We ran PW6B95-D3(BJ)//ωB97X-D3(BJ) on the reactant adduct in the vapor-phase protolysis step InCl3 + H2O2 → In(OOH)Cl2 + HCl (calculated as a singlet) (remark: not checked against measurements) and found that its relative enthalpy ΔH at 298 K (isolated reactants taken as zero) is -65.8 kJ mol⁻¹.
When the product complex of the gas-phase abstraction Pt(CH3)2(cod) + O → Pt(cyclo[CH2CH2CHCHCH2CHCHCH])(CH3)2 + OH (triplet; cod: 1,5-cyclooctadiene) is calculated with r2SCAN-D4//ωB97X-D3(BJ) (remark: not checked against measurements), the relative enthalpy ΔH at 298 K (isolated reactants taken as zero) is -176.1 kJ mol⁻¹.
When the pre-reactive complex for gas-phase ligand exchange between Sc(C2H5)2Cl and Zn(C2H5)2 to form Sc(C2H5)3 and Zn(C2H5)Cl (calculated as a singlet) is calculated with r2SCAN-D4//ωB97X-D3(BJ) (remark: not checked against measurements), the relative enthalpy ΔH at 298 K (isolated reactants taken as zero) is -107.2 kJ mol⁻¹.
When the reactant complex of the gas-phase oxidative addition Cu(acac) + HI → CuH(acac)I (singlet; acac: acetylacetonate) is calculated with PW6B95-D3(BJ)//ωB97X-D3(BJ) (remark: not checked against measurements), the relative enthalpy ΔH at 298 K (isolated reactants taken as zero) is -67.1 kJ mol⁻¹.
We ran ωB97M-V//ωB97X-D3(BJ) on the reactant adduct in the vapor-phase protolysis step Ta(CH3O)5 + HCOOH → Ta(CH3O)4(HCOO) + CH3OH (calculated as a singlet) (remark: not checked against measurements) and found that its relative enthalpy ΔH at 298 K (isolated reactants taken as zero) is -37.4 kJ mol⁻¹.
When the post-reactive complex in the gas-phase abstraction reaction of TaI5 with GeH3 to give TaI4 and GeH3I (spin doublet) is calculated with PW6B95-D3(BJ)//ωB97X-D3(BJ) (remark: not checked against measurements; strong spin-orbit coupling is left out), the relative enthalpy ΔH at 298 K (isolated reactants taken as zero) is -124.3 kJ mol⁻¹.
We ran r2SCAN-D4//ωB97X-D3(BJ) on the complex between the products Ni(CH2CHCH2)I and CH3CHCH2 of the gas-phase Ni(CH2CHCH2)2 + HI protolysis (calculated as a singlet) (remark: not checked against measurements) and found that its relative enthalpy ΔH at 298 K (isolated reactants taken as zero) is -134.2 kJ mol⁻¹.
When the reactant adduct in the vapor-phase protolysis step Nb(CH3O)2Cl3 + CH3OH → Nb(CH3O)3Cl2 + HCl (calculated as a singlet) is calculated with ωB97M-V//ωB97X-D3(BJ) (remark: not checked against measurements), the relative enthalpy ΔH at 298 K (isolated reactants taken as zero) is -83.0 kJ mol⁻¹.